Computed values

diffusive transport of aluminum along the Ir(111)/TiN(111) coincidence interface (TiN terminated by N), matched at 16:13 surface cells, rotated by 13.9°, TiN strained by 0.8% and 0.8% by r²SCAN (remark: this method missed its lab check; an idealized interface) → migration barrier of the pair of substitutional Al and a vacancy on Ir sites (along [-101]) 2.47 eV, migration barrier of the pair of substitutional Al and a vacancy on Ir sites (along [1-21]) 2.47 eV, migration barrier of the Al interstitial or interstitialcy (along [-101]) 1.51 eV, migration barrier of the Al interstitial or interstitialcy (along [1-21]) 1.51 eV